ωB97M-V/SMD//B3LYP-D4 gives the aqueous cleavage of the Si-N bond of Si(NH2)2F-NHSiH3 (a cluster model of silicon nitride) by HF (2 further explicit waters, etchant at 1 mol/L, associative path) (remark: this method missed its lab check) a Gibbs free energy of the reactant complex relative to the separated reactants at 25 °C of 22.7 kJ/mol, a ΔG of the first intermediate (adduct) vs. separated reactants at 25 °C of -51.3 kJ/mol, a Gibbs energy at 25 °C of the 2nd TS (Si–O bond formation, 2 hydrogen transfers) minus that of the separated reactants of 8.9 kJ/mol, a relative free energy at 25 °C of the adduct formed as the second intermediate, with the sum of the isolated reactants set to zero of -84.5 kJ/mol, a ΔG(INT3, adduct) vs. separated reactants at 25 °C of -31.5 kJ/mol and a Gibbs free energy of the fourth transition state (H transfer) relative to the separated reactants at 25 °C of -29.9 kJ/mol.

PBE0-D3(BJ)/SMD//B3LYP-D4 predicts that the aqueous cleavage of the Si-N bond of Si(OSi(OH)3)(OH)2-NHSiH3 (a cluster model of nitride with silica on it) by water (helped by H3PO4) (associative pathway, 3 additional explicit waters, etchant concentration 1 mol/L) (remark: this method missed its lab check) has a Gibbs free energy of the reactant complex relative to the separated reactants at 25 °C of 2.7 kJ/mol, a relative Gibbs energy of TS1 (Si-O formation, 25 °C, separated reactants taken as zero) of 35.5 kJ/mol, a ΔG(INT) vs. separated reactants (adduct, 25 °C) of 16.1 kJ/mol, a free-energy change from the separated reactants to the second transition state (Si–N bond scission accompanied by hydrogen transfer) at 25 °C of 32.2 kJ/mol and a relative Gibbs energy of the post-reaction complex (25 °C, separated reactants as zero) of -50.3 kJ/mol.

ωB97M-V/SMD//B3LYP-D4 predicts that the aqueous cleavage of the Si-F bond of Si(SiH3)3-F (a cluster model of silicon after a halogen's etch) by OH⁻ (4 further explicit waters, etchant at 1 mol/L, associative path) (remark: this method missed its lab check) has a Gibbs free energy of the reactant complex relative to the separated reactants at 25 °C of 14.2 kJ/mol, a ΔG(INT) vs. separated reactants (adduct, 25 °C) of -22.6 kJ/mol, a ΔG(isolated reactants → transition state 2) for cleavage of the Si–F bond at 25 °C of -3.0 kJ/mol and a relative Gibbs energy of the post-reaction complex (25 °C, separated reactants as zero) of -35.8 kJ/mol.

LC-ωPBE-D3(BJ)/SMD//B3LYP-D4 gives the aqueous cleavage of the Si-N bond of Si(NH2)3-NH2 (a cluster model of silicon nitride) by H2O2 (keeping its O-O bond) (3 further explicit waters, etchant at 1 mol/L, associative path) (remark: this method missed its lab check) a Gibbs free energy of the reactant complex relative to the separated reactants at 25 °C of 5.8 kJ/mol, a relative Gibbs energy of TS1 (Si-O formation, 25 °C, separated reactants taken as zero) of 50.7 kJ/mol, a ΔG(INT) vs. separated reactants (adduct, 25 °C) of -8.0 kJ/mol, a ΔG(isolated reactants → transition state 2) for cleavage of the Si–N bond at 25 °C of 10.8 kJ/mol and a relative Gibbs energy of the post-reaction complex (25 °C, separated reactants as zero) of -55.7 kJ/mol.

r²SCAN-D4/SMD//B3LYP-D4 predicts that the B-O bond-breaking reaction of water with the borosilicate glass model B(OH)$_{2}$-OSi(OH)$_{3}$ in aqueous solution (aided by NH$_{3}$) (associative pathway, 3 additional explicit waters, etchant concentration 1 mol/L) (remark: this method missed its lab check) has a Gibbs free energy of the reactant complex relative to the separated reactants at 25 °C of -1.7 kJ/mol, a G(TS1) − G(separated reactants) for B–O bond formation with H transfer at 25 °C of 32.2 kJ/mol, a ΔG(INT) vs. separated reactants (adduct, 25 °C) of -4.2 kJ/mol, a ΔG(isolated reactants → transition state 2) for cleavage of the B–O bond at 25 °C of 29.0 kJ/mol and a relative Gibbs energy of the post-reaction complex (25 °C, separated reactants as zero) of 1.1 kJ/mol.

ωB97M-V/SMD//B3LYP-D4 gives the aqueous Ti(OH)$_{3}$-OTi(OH)$_{3}$ + HCl reaction (Ti–O cleavage, TiO$_{2}$ cluster model) (pathway with the new ligand coordinating to the metal first, 3 additional explicit waters, preformed etchant complex at 1 mol/L) (remark: this method missed its lab check; includes the metal's uptake of water; the metal may hold too few waters; forms with a further bridge, which can be much lower, were left out) a Gibbs free energy of the reactant complex relative to the separated reactants at 25 °C of -22.4 kJ/mol, a relative Gibbs energy of TS1 (Ti-Cl formation, 25 °C, separated reactants taken as zero) of -12.2 kJ/mol, a ΔG of the first intermediate (bond unbroken, new non-aqua ligand on the metal) vs. separated reactants at 25 °C of -14.5 kJ/mol, a Gibbs free energy of the second transition state (H transfer) relative to the separated reactants at 25 °C of 24.4 kJ/mol, a free energy of intermediate 2, with the bond unbroken and a new non-aqua ligand on the metal centre, relative to the isolated reactants at 25 °C of 1.2 kJ/mol and a Gibbs free energy of TS3 (Ti-O bond cleavage) relative to the separated reactants at 25 °C of 29.4 kJ/mol.

DLPNO-CCSD(T)/CBS//B3LYP-D4 plus ωB97M-V/SMD solvation gives hydrolytic Si–N scission by liquid H2O in a Si(OH)$_{3}$-NHSiH$_{3}$ cluster representing silicon nitride (model with 3 extra explicit waters, reacting associatively in pure water) (remark: this method missed its lab check) a Gibbs free energy of the reactant complex relative to the separated reactants at 25 °C of 16.1 kJ/mol, a Gibbs activation energy ΔG‡ of TS1 measured from the separate reactants (2 H transfers with formation of the Si-O bond, 25 °C) of 98.4 kJ/mol, a ΔG(INT) vs. separated reactants (adduct, 25 °C) of 30.3 kJ/mol and a relative Gibbs energy of the post-reaction complex (25 °C, separated reactants as zero) of -16.4 kJ/mol.

ωB97M-V/SMD//B3LYP-D4 gives the aqueous cleavage of the Si-Ge bond of SiH2(GeH3)-GeH3 (a cluster model of SiGe) by HF (3 further explicit waters, etchant at 1 mol/L, associative path) (remark: this method missed its lab check) a Gibbs free energy of the reactant complex relative to the separated reactants at 25 °C of 27.6 kJ/mol, a ΔG of the first intermediate (adduct) vs. separated reactants at 25 °C of 77.3 kJ/mol, a ΔG(isolated reactants → transition state 2) for cleavage of the Si–Ge bond at 25 °C of 91.3 kJ/mol, a ΔG of the second intermediate vs. separated reactants (bond broken, new group bound to the center, 25 °C) of 86.5 kJ/mol and a relative Gibbs energy of the post-reaction complex (25 °C, separated reactants as zero) of -39.3 kJ/mol.

r²SCAN-D4/SMD//B3LYP-D4 predicts that the aqueous cleavage of the Si-H bond of Si(SiH3)(NH2)(OH)-H (a cluster model of silicon with nitrogen) by HF (associative pathway, 3 additional explicit waters, etchant concentration 1 mol/L) (remark: this method missed its lab check) has a Gibbs free energy of the reactant complex relative to the separated reactants at 25 °C of 0.7 kJ/mol, a Gibbs energy of the first transition state relative to the separated reactants (Si-F forms and Si-O forms, 25 °C) of 43.6 kJ/mol, a ΔG(INT) vs. separated reactants (adduct, 25 °C) of 3.9 kJ/mol, a G$_{rel}$ of TS2 (Si-H scission, 3 H transfers, T = 25 °C, isolated reactants as zero) of 36.0 kJ/mol and a relative Gibbs energy of the post-reaction complex (25 °C, separated reactants as zero) of -128.4 kJ/mol.

PBE0-D3(BJ)/SMD//B3LYP-D4 gives the aqueous cleavage of the Si-N bond of SiH(OH)2-NHSiH3 (a cluster model of silicon nitride) by H3PO4 (3 further explicit waters, etchant at 1 mol/L, associative path) (remark: this method missed its lab check) a Gibbs free energy of the reactant complex relative to the separated reactants at 25 °C of 17.9 kJ/mol, a G(TS1) − G(separated reactants) for Si–O bond formation with H transfer at 25 °C of 38.0 kJ/mol, a ΔG(INT) vs. separated reactants (adduct, 25 °C) of 1.1 kJ/mol, a ΔG(isolated reactants → transition state 2) for cleavage of the Si–N bond at 25 °C of 8.7 kJ/mol and a relative Gibbs energy of the post-reaction complex (25 °C, separated reactants as zero) of -43.5 kJ/mol.

PBE0-D3(BJ)/SMD//B3LYP-D4 gives Si–Ge bond oxidation in SiH(SiH$_{3}$)$_{2}$-GeH$_{3}$ (SiGe cluster model) by aqueous H$_{2}$O$_{2}$ (3 extra explicit H2O, [etchant] = 1 M, multistep oxidation pathway) (remark: this method missed its lab check) a Gibbs free energy of the reactant complex relative to the separated reactants at 25 °C of 31.1 kJ/mol, a ΔG(INT) vs. separated reactants (adduct, 25 °C) of 102.3 kJ/mol, a Gibbs energy of the second transition state relative to the separated reactants (Ge-O forms, Si-Ge breaks, O-O breaks and 2 H transfers, 25 °C) of 122.9 kJ/mol and a relative Gibbs energy of the post-reaction complex (25 °C, separated reactants as zero) of -362.2 kJ/mol.

PBE0-D3(BJ)/SMD//B3LYP-D4 gives the aqueous cleavage of the Ge-O bond of Ge(OGeH3)(OH)2-OGeH3 (a cluster model of GeO2) by H2O2 (keeping its O-O bond) (3 further explicit waters, etchant at 1 mol/L, associative path) (remark: this method missed its lab check) a Gibbs free energy of the reactant complex relative to the separated reactants at 25 °C of 11.4 kJ/mol, a Gibbs activation energy ΔG‡ of TS1 measured from the separate reactants (3 H transfers with formation of the Ge-O bond, 25 °C) of 73.2 kJ/mol, a ΔG of the first intermediate (adduct) vs. separated reactants at 25 °C of 40.1 kJ/mol, a relative free energy at 25 °C of the adduct formed as the second intermediate, with the sum of the isolated reactants set to zero of 40.7 kJ/mol, a ΔG(isolated reactants → transition state 2) for cleavage of the Ge–O bond at 25 °C of 52.0 kJ/mol and a relative Gibbs energy of the post-reaction complex (25 °C, separated reactants as zero) of 38.7 kJ/mol.

PBE0-D3(BJ)/SMD//B3LYP-D4 gives the aqueous cleavage of the As-O bond of As(OH)2-OAs(OH)2 (a cluster model of the native oxide of a III-V compound of As) by HF (adduct-free direct pathway, 1 M etchant, 3 added explicit waters) (remark: this method missed its lab check) a Gibbs free energy of the reactant complex relative to the separated reactants at 25 °C of 15.8 kJ/mol, a Gibbs energy of activation Δ‡G with respect to the separate reactants (As-F forms as As-O breaks, transfer of 4 H, T = 25 °C) of 71.0 kJ/mol and a relative Gibbs energy of the post-reaction complex (25 °C, separated reactants as zero) of 8.7 kJ/mol.

DLPNO-CCSD(T)/CBS//B3LYP-D4 plus ωB97M-V/SMD solvation predicts that HF$_{2}$⁻ attack on a Si(OH)F$_{2}$-OSiH$_{3}$ cluster representing SiO$_{2}$ with Si–O bond rupture in aqueous medium (no further explicit waters, etchant at 1 mol/L, associative path) (remark: this method missed its lab check; with so few waters the separated reactants lie too high, so the etchant seems too reactive) has a Gibbs free energy of the reactant complex relative to the separated reactants at 25 °C of -4.8 kJ/mol, a relative Gibbs energy of TS1 (Si-F formation, 25 °C, separated reactants taken as zero) of 6.7 kJ/mol, a ΔG(INT) vs. separated reactants (adduct, 25 °C) of -24.8 kJ/mol, a free-energy change from the separated reactants to the second transition state (Si–O bond scission accompanied by hydrogen transfer) at 25 °C of 25.0 kJ/mol and a relative Gibbs energy of the post-reaction complex (25 °C, separated reactants as zero) of -41.5 kJ/mol.

r²SCAN-D4/SMD//B3LYP-D4 gives the aqueous cleavage of the Ti-N bond of Ti(OOH)(OH)2-NHTi(OH)3 (a cluster model of titanium nitride in peroxide) by water (hydrolysis in pure water, 3 additional explicit water molecules) (remark: this method missed its lab check; includes the metal's uptake of water; the metal may hold too few waters; forms with a further bridge, which can be much lower, were left out) a Gibbs free energy of the reactant complex relative to the separated reactants at 25 °C of -16.0 kJ/mol, a Gibbs free energy of the transition state (Ti–O formation, Ti–N cleavage and H transfer) relative to the separated reactants at 25 °C of 3.0 kJ/mol and a relative Gibbs energy of the post-reaction complex (25 °C, separated reactants as zero) of -87.2 kJ/mol.

ωB97M-V/SMD//B3LYP-D4 gives the aqueous cleavage of the Si-O bond of Si(CH2SiH3)(OH)2-OSiH3 (a cluster model of a low-k film or a silane's monolayer) by acid hydrolysis with H3O⁺ (associative pathway, 3 additional explicit waters, etchant concentration 1 mol/L) (remark: this method missed its lab check; probably too high, as the hydronium must stay beside the bond) a Gibbs free energy of the reactant complex relative to the separated reactants at 25 °C of 33.6 kJ/mol, a G(TS1) − G(separated reactants) for Si–O bond formation with H transfer at 25 °C of 98.5 kJ/mol, a ΔG(INT) vs. separated reactants (adduct, 25 °C) of 80.0 kJ/mol, a free-energy change from the separated reactants to the second transition state (Si–O bond scission accompanied by hydrogen transfer) at 25 °C of 90.9 kJ/mol and a relative Gibbs energy of the post-reaction complex (25 °C, separated reactants as zero) of 51.4 kJ/mol.

LC-ωPBE-D3(BJ)/SMD//B3LYP-D4 predicts that the aqueous cleavage of the Si-N bond of Si(NH2)3-NHSiH3 (a cluster model of silicon nitride) by H2O2 (keeping its O-O bond) (3 further explicit waters, etchant at 1 mol/L, associative path) (remark: this method missed its lab check) has a Gibbs free energy of the reactant complex relative to the separated reactants at 25 °C of 15.3 kJ/mol, a relative Gibbs energy of TS1 (Si-O formation, 25 °C, separated reactants taken as zero) of 53.6 kJ/mol, a ΔG of the first intermediate (adduct) vs. separated reactants at 25 °C of -9.2 kJ/mol, a Gibbs free energy of the second transition state (H transfer) relative to the separated reactants at 25 °C of 37.9 kJ/mol, a relative free energy at 25 °C of the adduct formed as the second intermediate, with the sum of the isolated reactants set to zero of 28.0 kJ/mol and a Gibbs free energy of TS3 (Si-N bond cleavage) relative to the separated reactants at 25 °C of 41.2 kJ/mol.

ωB97M-V/SMD//B3LYP-D4 predicts that the aqueous cleavage of the Si-O bond of Si(OSiH3)2F-OSiH3 (a cluster model of SiO2) by HF with acetic acid (3 further explicit waters, etchant at 1 mol/L, its parts already together, associative path) (remark: this method missed its lab check) has a Gibbs free energy of the reactant complex relative to the separated reactants at 25 °C of 35.5 kJ/mol, a relative Gibbs energy of TS1 (Si-F formation, 25 °C, separated reactants taken as zero) of 44.0 kJ/mol, a ΔG of the first intermediate (adduct) vs. separated reactants at 25 °C of 28.2 kJ/mol, a relative free energy at 25 °C of the adduct formed as the second intermediate, with the sum of the isolated reactants set to zero of 40.5 kJ/mol and a relative Gibbs energy of the post-reaction complex (25 °C, separated reactants as zero) of 30.5 kJ/mol.

ωB97M-V/C-PCM//B3LYP-D4 predicts that the reaction Si(OH)$_{2}$F-OSiH$_{3}$ + HO$_{2}$⁻ (aq, Si-O cleavage, anion O-O bond kept, SiO$_{2}$ cluster model) (associative pathway, 3 additional explicit waters, etchant concentration 1 mol/L) (remark: this method missed its lab check) has a Gibbs free energy of the reactant complex relative to the separated reactants at 25 °C of -34.2 kJ/mol, a relative Gibbs energy of TS1 (Si-O formation, 25 °C, separated reactants taken as zero) of 0.5 kJ/mol, a ΔG(INT) vs. separated reactants (adduct, 25 °C) of -31.4 kJ/mol, a ΔG(isolated reactants → transition state 2) for cleavage of the Si–O bond at 25 °C of 29.3 kJ/mol and a relative Gibbs energy of the post-reaction complex (25 °C, separated reactants as zero) of -5.5 kJ/mol.

PBE0-D3(BJ)/SMD//B3LYP-D4 predicts that H$_{3}$O⁺-assisted cleavage of the In–N bond by HF in water for the In(OH)F(H$_{2}$O)-NHIn(OH)$_{2}$(H$_{2}$O) cluster model of InN (pathway with the new ligand coordinating to the metal first, 3 additional explicit waters, preformed etchant complex at 1 mol/L) (remark: this method missed its lab check; includes the metal's uptake of water; the metal may hold too few waters; forms with a further bridge, which can be much lower, were left out) has a Gibbs free energy of the reactant complex relative to the separated reactants at 25 °C of -92.1 kJ/mol, a relative Gibbs energy of TS1 (In-F formation, 25 °C, separated reactants taken as zero) of -79.8 kJ/mol, a G$_{rel}$ of the intermediate after coordination of a new non-water ligand to the metal and before bond cleavage (25 °C, reference: separated reactants) of -108.4 kJ/mol, a free-energy change from the separated reactants to the second transition state (In–N bond scission accompanied by hydrogen transfer) at 25 °C of -31.7 kJ/mol and a relative Gibbs energy of the post-reaction complex (25 °C, separated reactants as zero) of -110.0 kJ/mol.

ωB97M-V/SMD//B3LYP-D4 gives the wet-chemical oxidation of the Si-H bond in a SiH$_{2}$(SiH$_{3}$)-H cluster representing silicon by aqueous HO$_{2}$⁻ (3 extra explicit H2O, [etchant] = 1 M, multistep oxidation pathway) (remark: this method missed its lab check) a Gibbs free energy of the reactant complex relative to the separated reactants at 25 °C of 25.6 kJ/mol, a relative Gibbs energy of TS1 (Si-O formation, 25 °C, separated reactants taken as zero) of 29.3 kJ/mol, a ΔG(INT) vs. separated reactants (adduct, 25 °C) of 20.0 kJ/mol, a G(TS2) − G(separated reactants) for H–O bond making, Si–H and O–O bond breaking and H transfer at 25 °C of 84.6 kJ/mol and a relative Gibbs energy of the post-reaction complex (25 °C, separated reactants as zero) of -415.6 kJ/mol.

LC-ωPBE-D3(BJ)/SMD//B3LYP-D4 gives hydrolysis of the Ge–Si bond in the SiGe cluster model GeH(OH)$_{2}$-SiH$_{3}$ by H2O in aqueous solution (neat H₂O, direct path not via an adduct, 3 added explicit H₂O) (remark: this method missed its lab check) a Gibbs free energy of the reactant complex relative to the separated reactants at 25 °C of 13.0 kJ/mol, a Gibbs free energy of the first transition state (Ge–O formation, Ge–Si cleavage and H transfer) relative to the separated reactants at 25 °C of 176.5 kJ/mol, a ΔG(separated reactants → intermediate) at 25 °C, with the bond cleaved and a new substituent on the central atom of 167.2 kJ/mol and a relative Gibbs energy of the post-reaction complex (25 °C, separated reactants as zero) of -7.7 kJ/mol.

LC-ωPBE-D3(BJ)/SMD//B3LYP-D4 gives the aqueous cleavage of the Si-N bond of Si(NH2)3-NHSi(NH2)3 (a cluster model of silicon nitride) by F⁻ (3 further explicit waters, etchant at 1 mol/L, associative path) (remark: this method missed its lab check) a Gibbs free energy of the reactant complex relative to the separated reactants at 25 °C of 30.9 kJ/mol, a relative Gibbs energy of TS1 (Si-F formation, 25 °C, separated reactants taken as zero) of 75.1 kJ/mol, a ΔG of the first intermediate (adduct) vs. separated reactants at 25 °C of 56.0 kJ/mol, a Gibbs free energy of the second transition state (H transfer) relative to the separated reactants at 25 °C of 76.8 kJ/mol, a relative free energy at 25 °C of the adduct formed as the second intermediate, with the sum of the isolated reactants set to zero of 67.6 kJ/mol and a Gibbs free energy of TS3 (Si-N bond cleavage) relative to the separated reactants at 25 °C of 81.7 kJ/mol.

PBE0-D3(BJ)/SMD//B3LYP-D4 predicts that the aqueous cleavage of the Si-Si bond of Si(OH)F2-SiH3 (a cluster model of silicon) by F⁻ (3 further explicit waters, etchant at 1 mol/L, associative path) (remark: this method missed its lab check) has a Gibbs free energy of the reactant complex relative to the separated reactants at 25 °C of 9.6 kJ/mol, a ΔG of the first intermediate (adduct) vs. separated reactants at 25 °C of -5.3 kJ/mol, a ΔG(TS2, Si–Si cleavage) vs. separated reactants at 25 °C of 65.7 kJ/mol, a ΔG of the second intermediate vs. separated reactants (bond broken, new group bound to the center, 25 °C) of 44.5 kJ/mol, a G$_{rel}$ of the 3rd TS (2 H transfers, T = 25 °C, separated reactants as reference) of 45.4 kJ/mol and a relative Gibbs energy of the post-reaction complex (25 °C, separated reactants as zero) of -100.6 kJ/mol.